DFT results

With r2SCAN, we obtain for Mo on Pt's site at the intrinsic stacking fault on (111) in Pt (space group Fm-3m) (remark: this method missed its lab check) a change in fault energy per 1% of sites, estimated for a dilute random solid solution of -6.1 mJ/m². Calculations on an adatom of Cl on free-standing monolayer GeS (puckered) with rev-vdW-DF2 (remark: one charge is never the lowest in HSE06 (negative U); such values missed their lab check) yield a trap level E_t − E_v (+1/0) of 0.45 eV, a trap depth E_c − E_t (+1/0) of 1.21 eV and a defect level ε(+1/0) with respect to the vacuum level of -4.71 eV. Calculations on a neutral Ge atom on Si's site in clean Si(001)-2×1, strained by −1.5% in its plane (2.29 nm² cell) with rev-vdW-DF2//r2SCAN+rVV10 (remark: r2SCAN+rVV10 missed its lab check) yield a ΔE(9→6), negative when favorable of 0.00 eV. Calculations on the reaction Al(C2H5)3* → Al(C2H5)2* + C2H5* on Al/Ni-terminated NiAl(110) precovered with 1.8 (Cp) per nm² (supercell area of 1.64 nm²) with RPBE//rev-vdW-DF2 (remark: only an estimate, as no saddle converged) yield an apparent activation energy relative to the gas-phase reactant of 0.57 eV. With LAK on r2SCAN geometries, we obtain for an O atom (bonded to 3 In and 1 Zn; 2.75 Å from the defect) at interstitial H (charge -1; as H on metal; nearest metals Zn at 1.6 Å, Ga at 1.8 Å, In at 3.0 Å, In at 3.2 Å and Zn at 3.3 Å) in amorphous In-Ga-Zn oxide (In:Ga:Zn = 2:1:1) (remark: such values missed their lab check; a learned potential made the glass; usually not the lowest form at this charge) a NQCC C_Q for ¹⁷O of 3.55 MHz. With HSE06, we obtain for wurtzite GaN alloyed with Dy at 33.3% of the cation sites (unstressed, disorder represented by a single Ga32Dy16N48 quasirandom cell) (remark: not checked against measurements) an electromechanical coupling coefficient k_t² of 9.2 %. Calculations on the etch step (*N)2SiF2 + H2O(g) → (*N)SiF2(OH) + *NH (H2O breaking the Si-N back bond; once the site has reacted with 1 HF; the site also has a dative bond to *NH2) on β-Si3N4(0001) with 6.0 OH and 6.0 NH per nm² (1.50 nm² cell) with r2SCAN+rVV10 (remark: the surface is metastable, as it has a lower form) yield a zero-point vibrational energy (ZPVE) correction to the barrier height from the adsorbed state of -0.09 eV, a change in zero-point energy from the separated reactants to the transition state of 0.01 eV, a ΔZPE for reactant adsorption of 0.1 eV and a change in zero-point energy from the separated reactants to the product of 0.12 eV. Calculations on a lone Rh ad-atom on Cu(111) with r2SCAN+rVV10 (remark: this method missed its lab check on metal adatoms; functionals disagree on its spin) yield an atomic adsorption energy with respect to the isolated atom (negative means binding) of -3.467 eV. With HSE06 on r2SCAN geometries, we obtain for an O atom (neighbours Zn at 1.93 Å (which has 4 O), In at 2.19 Å (4 O), In at 2.31 Å (6 O), In at 2.36 Å (7 O); 3.24 Å from the defect) at interstitial H (charge -1; as H on metal; nearest metals In at 1.8 Å, Zn at 2.3 Å, Zn at 2.7 Å, Zn at 2.9 Å and Zn at 3.0 Å) in amorphous indium-zinc oxide (1:1 In:Zn) (remark: such values missed their lab check; a learned potential made the glass; usually not the lowest form at this charge; includes a lasting rearrangement of the glass) a NQCC C_Q for ¹⁷O of 3.50 MHz and an electric-field-gradient (EFG) asymmetry η of 0.21. Calculations on lanthanum- and titanium-doped Pca2_1 ZrO2 with the two dopants on 6.25% and 3.12% of the cation sites respectively and 1.56% of the O sites vacant for charge compensation (zero stress, single Zr29La2TiO63 SQS, single domain, axis 1 ∥ long axis, axis 3 ∥ P (fluorite reference)) with HSE06 (remark: not checked against measurements) yield a piezoelectric coefficient e33 of -1.52 C/m², a piezoelectric coefficient e31 of -2.26 C/m², a piezoelectric coefficient e32 of -1.91 C/m², a piezoelectric coefficient e15 of -0.41 C/m² and a piezoelectric coefficient e24 of 0.60 C/m². With r2SCAN+rVV10, we obtain for atomic oxygen on the bare ZrN(100) surface (0.73 adsorbates per nm²) (remark: the program warned about an electronic state; a bond of the surface opens) a shortest bond from adsorbate O to surface Zr of 1.78 angstrom. With r2SCAN, we obtain for a Zn atom (bonded to 4 O; to 5 O without the defect; 2.42 Å from the defect) at an O vacancy holding one H (charge -1; as H on metal; the missing O was bonded to 1 In, 1 Ga and 2 Zn; nearest metals Ga at 1.7 Å, Zn at 2.0 Å, Zn at 2.4 Å, In at 3.1 Å and Ga at 3.2 Å) in amorphous InGaZnO4 (remark: not checked against measurements; a learned potential made the glass; it may ionize in a larger cell; metals trap two of the electrons, and in HSE06 such forms are almost never as stable as charge +1; without the cell's charged background, about 0.2 eV higher per unit of positive charge; with the core hole its sign may differ) an initial-state chemical shift of the Zn 1s binding energy from its mean in the defect-free film of -0.31 eV and an initial-state Zn 1s core-level binding energy shift relative to the same atom in the defect-free structure of -0.15 eV.